| crystal | symmetry | method | result |
|---|---|---|---|
| LaN₂SbY | I4mm | DFT (r2SCAN) | density of states within about 0.2 eV of the Fermi level 0.708 states/eV per atom; Drude plasma energy (mean over directions) 3.454 eV; Drude plasma energy (in the basal plane) 3.908 eV; Drude plasma energy (along c) 2.291 eV; resistivity times mean free path, ρλ (mean over directions) 17.57 10⁻¹⁶ Ω m²; resistivity times mean free path, ρλ (in the basal plane) 13.72 10⁻¹⁶ Ω m² |
| Al3As2N | Cmc21 | DFT (r2SCAN) | mean distance from As to its 4 nearest neighbours 2.449 Å |